Computed values

Within r2SCAN+rVV10, the band of the symmetric C-H stretch of CH3 bonded to Si (3 modes per cell) at the reacting site after the step SiMe3Cl → SiMe3* + Cl* on p(2×2) buckled-dimer reconstruction of clean Si(100) (1.2 nm² cell) (remark: the product may have lower forms) is found to have a mean length of the stretching bonds of 1.094 Å and a Cartesian force constant between the bond's two atoms (along the bond) of 29.9 eV/Å².